HfPdGa2 (P4/mmm) | N12 | atomic volume 16 Å3/atom
cubic Cu4RuTa (F-43m, cubic) | HSE06 | atomic volume 13 Å3/atom
tetragonal PtSrZn (P4/nmm, tetragonal) | PBEsol | atomic volume 22 Å3/atom
monoclinic vanadium diphosphide (C2/m, monoclinic) | PBEsol | atomic volume 13 Å3/atom